DFT results

Task: estimate the DFT-PBEsol result for Mn2Ge (P63/mmc) (shear strain of +3% between the [0001] and [11-20] directions).
Answer: total magnetic moment per atom 1.35 μ_B/atom

Q: What does PBEsol+SOC give for Co4CuAgAl2 (Cmmm)?
A: The total magnetic moment per atom is 0.54 μ_B/atom.

Task: estimate the OFR2 result for HfCo2In (Fm-3m).
Answer: total magnetic moment per atom 0.26 μ_B/atom

Q: What does r2SCAN+D3(BJ) give for FeCo3S4 (I-42m) (remark: doubtful)?
A: The total magnetic moment per atom is 0.37 μ_B/atom.